Computed values

Q: What does r2SCAN+rVV10 give for a surface Ge atom (bonded to 3 Ge, and to O of the adsorbate; 0.6 Å below the adsorbate-free surface's top heavy atom) beside intact adsorbed hexafluoroacetylacetone (enol) on clean Ge(100)-p(2×2) with buckled dimers (adsorption density 0.78 nm⁻²)?
A: The shortest bond length Ge-Ge is 2.45 Å, the longest bond length Ge-Ge is 2.48 Å and the bond length Ge-O (to the adsorbate) is 1.89 Å.